First-principles data

Within ωB97X-D3(BJ), gaseous Ti(SMe)4 (name: tetrakis(methanethiolato)titanium) is found to have a zero point energy (ZPE) of 4.298 eV.

Within r2SCAN, the 96 O atoms in amorphous In-Ga-Zn oxide (In:Ga:Zn = 4:2:3) (defect-free, quenched sample 3) (remark: not checked against measurements; a learned potential made the glass) is found to have a mean O 1s core-level binding-energy shift in the initial-state approximation for the 5 sites coordinated by 3 In and 1 Ga, referenced to the mean of all O sites of 0.13 eV, a mean O 1s core-level binding-energy shift in the initial-state approximation for the 8 sites coordinated by 3 In and 1 Zn, referenced to the mean of all O sites of 0.01 eV, an average initial-state O 1s binding energy shift of the 4 atoms coordinated by 4 In, relative to the average over all O atoms of 0.32 eV, a mean O 1s core-level binding-energy shift in the initial-state approximation for the 4 sites coordinated by 1 In and 2 Ga, referenced to the mean of all O sites of 0.06 eV, a mean initial-state O 1s BE of the 3 atoms with a first shell of 1 In, 2 Ga and 1 Zn minus that of all O atoms of 0.47 eV and a mean initial-state O 1s BE of the 13 atoms with a first shell of 1 In, 1 Ga and 1 Zn minus that of all O atoms of -0.06 eV.

the Σ7 (41-50) twin boundary in WC-type MoP was studied in LAK + Landauer transport (remark: the same calculation in r2SCAN missed its lab check on pure metals' clean boundaries), where its area-normalized resistance equals 3.47 fΩ m², its mean electron reflection probability equals 66.9 % and its Landauer–Büttiker conductance per unit area equals 0.1929 ×10¹⁵ S/m².

Within DD-r2SCAN, interstitial fluorine in indium gallium zinc oxide (InGaZnO$_4$) (space group P2/m) (with its cations ordered, in its lowest form at each charge) (remark: the supercell may bias an open shell's anisotropy; not checked against measurements) is found to have a minimum principal component of the elastic dipole tensor for q = 0 (positive = expansive) of 7.8 eV, a second-largest principal component of the elastic dipole tensor for charge state 0 (positive if the defect expands the lattice) of 14.3 eV and a maximum eigenvalue of the elastic dipole tensor P$_{ij}$ for q = 0 (positive = expansive) of 15.6 eV.

An added F atom (bonded to 1 Zn at 1.99 Å, 1 Hf at 2.17 Å and 1 Ga at 2.17 Å; 0.6 Å into the amorphous In3GaZn2O8 from the interface) at an O vacancy with added F (charge +1; 0.6 Å into the amorphous In3GaZn2O8 from the interface) in a stack of bilayer of a-HfO$_2$ on top of a-In$_3$GaZn$_2$O$_8$ was studied in HSE06 (remark: one small model of the interface; includes a wider rearrangement of the stack), where its ground-state IAO charge of F equals -0.59 e.

the reaction SiHBr* → SiH* + Br* on Si-terminated NbSi2(10-12) was studied in harmonic transition-state theory on RPBE//rev-vdW-DF2 (remark: an earlier saddle may be higher), where its log10 of the forward rate constant in s⁻¹ at 200 °C equals 6.7, its log10 of the forward rate constant in s⁻¹ at 300 °C equals 7.8, its log10 of the forward rate constant in s⁻¹ at 400 °C equals 8.5 and its log₁₀(k_−1/s⁻¹), reverse step, per site with θ = 1 for each reacting adsorbate, T = 300 °C equals 3.5.

Within scalar-relativistic r2SCAN, the molybdenum–tin neutral-atom pair in isolation (lowest electronic state found, spin-unrestricted) is found to have a ⟨S²⟩ at 0.8 Å of 0.00, a ⟨S²⟩ at 0.9 Å of 0.00, a ⟨S²⟩ at 1 Å of 0.00, a ⟨S²⟩ at 1.1 Å of 0.00, a ⟨S²⟩ at 1.2 Å of 0.00 and a ⟨S²⟩ at 1.3 Å of 0.00.

Within scalar-relativistic Hartree-Fock, an isolated pair of neutral Ga and Mo atoms (lowest electronic state found, head-on collision, by centre-of-mass energy) (remark: not checked against measurements) is found to have a r$_{min}$ at 1000 eV of 0.613 Å and a r$_{min}$ at 3000 eV of 0.4374 Å.